Simulation summary

We ran LAK on r2SCAN geometries on an In atom (bonded to 5 O and 1 H; to 6 O without the defect; 2.19 Å from the defect) at an O vacancy holding one H (charge -1; as H on metal; the missing O was bonded to 2 In and 1 Ga; nearest metals Ga at 1.8 Å, In at 2.2 Å, In at 2.5 Å, Ga at 3.2 Å and In at 3.5 Å) in underdense amorphous InGaZnO4 of density 5.24 g/cm³ (remark: such values missed their lab check, which had only other elements; a learned potential made the glass; metals trap two of the electrons, and in HSE06 such forms are almost never as stable as charge +1; includes a lasting rearrangement of the glass) and found that its ¹¹⁵In quadrupole coupling C_Q (eQV_zz/h) is -164 MHz.